First-principles data

Ta3NbAs6P2 (Cm, monoclinic) by r2SCAN meta-GGA (remark: doubtful: it includes the strain energy of another functional's geometry) → E_form -0.60 eV per atom
Ge2N2O (Cmc2_1, orthorhombic) by PBE+D3 (remark: doubtful: it includes the strain energy of another functional's geometry) → E_form -0.51 eV per atom
HfSeTe (P3m1) by PET-OMat-S (machine-learned potential) (remark: doubtful: it includes the strain energy of another functional's geometry) → E_form -1.06 eV per atom
LaMn2Si2 (I4/mmm) by revPBE (remark: doubtful: it includes the strain energy of another functional's geometry) → E_form -0.53 eV per atom
HfSiC2 (R3m, rhombohedral) by GGA-PBEsol → E_form -0.02 eV per atom
Ge2BiSb3Te8 (Cm) by rev-vdW-DF2 → E_form -0.12 eV per atom
Cd6SeSTe4 (Cm, monoclinic) by PET-OMat-S (machine-learned potential) → E_form -0.50 eV per atom
Ta12SnGeSi2 (Fm-3, cubic) by DFT-LDA (remark: doubtful: it includes the strain energy of another functional's geometry) → E_form -0.19 eV per atom
AuCuIn8 (C222) by GGA-PBEsol → E_form -0.06 eV per atom
TaNbWRu9 (P3m1, trigonal) by GGA-PBEsol → E_form -0.11 eV per atom
HfSiO4 (P21/m) by GGA-PBEsol → E_form -3.13 eV per atom; vs observed: HfSiO4 (hafnon (zircon structure), I41/amd): formation enthalpy -2050.6 kJ/mol (298 K, drop solution calorimetry)
NiCuIn (P3m1, trigonal) by MACE-MPA-0 (machine-learned potential) → E_form 0.05 eV per atom
In2CrO6 (P-31m, trigonal) by GGA-PBEsol → E_form -1.40 eV per atom
Ga3Al3As5Sb (P3m1, trigonal) by MACE-MPA-0 (machine-learned potential) → E_form -0.35 eV per atom
BaGeO3 (P6_3/mmc, hexagonal) by GGA-PBE (remark: doubtful: it includes the strain energy of another functional's geometry) → E_form -2.15 eV per atom
Pb3Sn2Se4S (Cm, monoclinic) by LAK (remark: doubtful: it includes the strain energy of another functional's geometry) → E_form -0.53 eV per atom